clean (110) surface of tungsten, reaction MoO2Br2 → MoO2Br* + Br* at a full inhibitor layer of (dimethylamino)trimethylsilane (bound by SiMe3(NMe2) → SiC5H14N* + ½ H2; 2.0 per nm²), less one molecule per cell,, 1.48 nm² of surface per supercell by r2SCAN+rVV10 (remark: not checked against measurements) => transition-state energy (relative to the separated reactants) -5.31 eV, shift of the transition-state energy by the inhibitor (inhibited less uninhibited surface, each at its best site) 0.24 eV, reaction energy (from the separated reactants to the adsorbed products) -5.70 eV
amorphous HfO2 with 6.7 OH per nm², reaction [C6H4FN]H* + Hf(NMe2)4 → [C6H4FN]Hf(NMe2)3* + HNMe2 (Hf(NMe2)4 = tetrakis(dimethylamido)hafnium) at a full inhibitor layer of FC6H4NH2 (bound by FC6H4NH2 + OH* → C6H5NF* + H2O; 3.3 per nm²), less one molecule per cell,, 1.19 nm² cell by rev-vdW-DF2//r2SCAN+rVV10 (remark: not checked against measurements; one patch of a glass that a learned potential made) => transition-state energy (relative to the separated reactants) 0.02 eV, activation barrier (from the adsorbed state) 0.94 eV
clean TiN(100), dicarbonyl(cyclopentadienyl)(ethyl)ruthenium adsorbed, 1.16 nm² of surface per supercell by r2SCAN+rVV10 => shortest distance from the molecule's C to the surface's Ti 2.24 Å, shortest distance from the molecule's O to the surface's Ti 2.13 Å, elongation of the molecule's most stretched C-O bond on adsorption 7 %, net Bader charge of the adsorbed molecule -1.21 e
NH2- and H-passivated Si(100)-(2×1) with one of each on every dimer and the NH2 groups lined up on a single side of the row, tetrakis(dimethylamido)hafnium adsorbed on a full inhibitor layer of butanethiol (bound by BuSH + NH2* → C4H9S* + NH3; 3.4 per nm²), less one molecule per cell,, 1.18 nm² of surface per supercell by transition-state theory on optB88-vdW//r2SCAN+rVV10 (remark: not checked against measurements; with estimated vibrations) => Arrhenius activation energy of molecular desorption (250 °C) 1.04 eV, log10 of the rate constant of molecular desorption in s⁻¹ (150 °C) 6.6, log10 of the rate constant of molecular desorption in s⁻¹ (250 °C) 9.0, log10 of the rate constant of molecular desorption in s⁻¹ (350 °C) 10.6
clean (111) surface of platinum, MoCl5 adsorbed on a full inhibitor layer of butanethiol (bound by BuSH → C4H9S* + ½ H2; 5.4 per nm²), 1.67 nm² of surface per supercell by r2SCAN+rVV10 (remark: not checked against measurements; the adsorbed precursor is ionized, so this holds only at about one per cell) => molecular adsorption energy (negative if bound) -1.43 eV
hydroxylated rutile SnO2(110) carrying 4.7 terminal OH per nm² and 4.7 bridging OH per nm², reaction O-H* + MoOCl4 → O-MoCl4(OH)*, lateral cell area 1.29 nm², under 10 Pa of gas by transition-state theory on r2SCAN+rVV10 (remark: this method missed its lab check on sticking probabilities; a lower, reacted state exists; includes a surface proton's move; other bonds change too; sensitive to the slab's thickness; the product can fall back, so it assumes a further step that takes 1 s; the saddle may be that of another motion; with estimated vibrations) => log10 of the net rate per site in s⁻¹, ignoring competing reactions (150 °C) -9.1, log10 of the net rate per site in s⁻¹, ignoring competing reactions (250 °C) -9.1, log10 of the net rate per site in s⁻¹, ignoring competing reactions (350 °C) -9.8, log10 of the net rate per site in s⁻¹, ignoring competing reactions (450 °C) -10.4
a-Ta2O5 (4.7 OH/nm²), MoO2Cl2 adsorbed on a full inhibitor layer of acetylacetone (enol) (bound by Hacac + OH* → C5H7O2* + H2O; 3.1 per nm²), 1.27 nm² of surface per supercell by rev-vdW-DF2//r2SCAN+rVV10 (remark: not checked against measurements; one patch of a glass that a learned potential made; the adsorbed precursor has a lower state, perhaps behind a barrier; the slab has a lower form) => molecular adsorption energy (negative if bound) -0.79 eV
a-SiO2 (4.1 OH/nm²), H2 adsorbed on a full inhibitor layer of butyl(dimethylamino)dimethylsilane (bound by SiMe2(nBu)(NMe2) + H* → SiC6H15* + C2H7N; 2.1 per nm²), 1.45 nm² of surface per supercell by r2SCAN+rVV10 (remark: one patch of a glass that a learned potential made; the slab has a lower form) => shortest distance from the molecule's H to the surface's O 2.50 Å, net Bader charge of the adsorbed molecule 0.00 e
clean (0001) surface of ruthenium, RuO4 adsorbed on a full inhibitor layer of (dimethylamino)dimethyl(octyl)silane (bound by SiMe2(nOct)(NMe2) → SiC12H28N* + ½ H2; 1.9 per nm²), lateral cell area 1.57 nm², under 10 Pa of gas by transition-state theory on r2SCAN+rVV10 (remark: not checked against measurements; the adsorbed precursor is ionized, so this holds only at about one per cell; the inhibitors move aside, over an unknown barrier; with estimated vibrations) => log10 of the equilibrium fractional coverage by the intact molecule, ignoring reactions (250 °C) -0.9
clean (111) surface of copper, reaction AlEt3 → AlEt2* + Et* (AlEt3 = triethylaluminium) at a full inhibitor layer of butanethiol (bound by BuSH → C4H9S* + ½ H2; 6.1 per nm²), 1.48 nm² of surface per supercell by rev-vdW-DF2//r2SCAN+rVV10 (remark: not checked against measurements; a higher saddle may lie on the way; a surface atom is drawn up, over an unknown barrier; an inhibitor lifts off the surface, over an unknown barrier; includes a rearrangement of the surface; the inhibitors move aside, over an unknown barrier; the top may be a constrained point on the way into the layer) => transition-state energy (relative to the separated reactants) 1.83 eV, shift of the transition-state energy by the inhibitor (inhibited less uninhibited surface, each at its best site) 2.69 eV
(0001)-oriented hexagonal La2O3 with a hydroxyl-terminated surface carrying 10.0 OH sites per nm², reaction Ru(EtCp)2 → Ru(EtCp)* + EtCp* (Ru(EtCp)2 = bis(ethylcyclopentadienyl)ruthenium), lateral cell area 1.20 nm², under 10 Pa of gas by transition-state theory on r2SCAN+rVV10 (remark: this method missed its lab check on sticking probabilities; crowded by its periodic images; the saddle covers only part of the step; the slab has a lower form; the surface has many forms, and lower ones may exist; with estimated vibrations) => log10 of the prefactor of the reaction from the adsorbed state in s⁻¹ (250 °C) 12.3, log10 of the rate constant of the reaction from the adsorbed state in s⁻¹ (250 °C) -14.2
disordered RuO2 on Ru(0001) with an OH density of 3.8 nm⁻² (ruthenium native-oxide model), reaction O-H* + CoCp2 → O-Co(C5H5)* + CpH (CoCp2 = bis(cyclopentadienyl)cobalt), 1.57 nm² of surface per supercell by RPBE//r2SCAN+rVV10 (remark: not checked against measurements; its electronic state is in doubt; one patch of a glass that a learned potential made) => reaction energy (from the separated reactants to the adsorbed products) 1.15 eV, reaction energy (from the separated reactants to the separated products) 1.22 eV, reaction energy (from the separated reactants to the separated products, with the surface annealed) 0.60 eV, desorption energy of the gaseous product 0.07 eV